According to DFT-PBEsol, MgSc2B6 in P6/mmm has a density of electronic states g(E) within roughly 0.2 eV on either side of the Fermi level of 0.239 states/eV per atom, a Hill shear modulus of 179.6 GPa, a Hill Young's modulus E_H of 406.4 GPa, an elastic stiffness coefficient c11 of 487.4 GPa, an elastic stiffness coefficient c12 of 60.76 GPa and an elastic stiffness coefficient c13 of 51.35 GPa.
At the DFT-PBEsol level, the (010) surface of Au2AgIn2 in Pmmn (9.3-Å-thick slab) shows an E_surf of 0.77 J m⁻².
According to OFR2, FePdNi4 in C2/m has a density of electronic states g(E) within roughly 0.2 eV on either side of the Fermi level of 0.840 states/eV per atom, a spin polarization near E_F of -65.14 % and a largest atomic spin magnetic moment of 2.940 Bohr magnetons.
At the DFT (r2SCAN) level, the (110) surface of Tl2S2Te in Cmc21 (5.9-Å-thick slab) shows an E_vac − E_VBM of 4.58 eV.
According to GFN1-xTB (tight binding), Ge7C5 in Cm has a density of electronic states g(E) within roughly 0.4 eV on either side of the Fermi level of 0.116 states/eV per atom.
According to hybrid DFT (HSE06), a neutral S vacancy defect in AgS2 in Pa-3 (supercell size: 24 atoms) has a density of electronic states g(E) within roughly 0.4 eV on either side of the Fermi level of 0.378 states/eV per atom.
According to BEEF-vdW, PbSi2Ge2O9 in Ama2 (remark: doubtful: it includes the strain energy of another functional's geometry) has a formation energy from the elements of -2.04 eV per atom.
At the DFT (r2SCAN) level, CdGaNO in Pca21 shows a lattice parameter a of 5.803 angstrom, a cell parameter along the b axis of 6.920 angstrom and a lattice constant c of 5.347 angstrom.
At the MACE-MPA-0 (machine-learned potential) level, Mn3RuIn4Sn4 in P4 shows a bulk modulus B_0 of 58 GPa.
According to DFT (LDA), Cu4AuSn in C2 has an average volume per atom of 13.5 Å³ per atom.
At the rev-vdW-DF2 level, Pt4SSe4Te3 in P1 shows a density of electronic states g(E) within roughly 0.4 eV on either side of the Fermi level of 0.336 states/eV per atom.
According to HSEsol, the (110) surface of Cu2CdSiS2Te2 in Fmm2 (14.4 Å film) has an E_vac − E_CBM of 4.09 eV.